First-principles data

Formula & Space group & Case & Functional & Remark & Result \\
\hline
4H-SiC & P63mc & Mg on Si's site next to a vacancy of Si, on the quasi-cubic site of Si and the quasi-cubic site of Si, net spin 1 μB at charge +1 and 0 μB at charge 0 & HSE & the spin is unsure; may be a broken-symmetry spin state; the same atoms are lower as another defect; such energies were too low in their lab check & Eem for electron capture at q = +1 (vertical, if radiative) 2.40 eV; vertical photoionisation energy for electron release from charge state 0 3.14 eV; vertical photoionisation energy for hole release from charge state +1 0.74 eV \\
HfO2 & Pca21 & Mg on Hf's site, net spin 0 μB at charge 0 and 1 μB at charge -1 & r²SCAN & one charge is never the lowest (negative U); such energies were too low in their lab check & Eem for electron capture at q = 0 (vertical, if radiative) 0.25 eV; vertical photoionisation energy for hole release from charge state 0 4.69 eV \\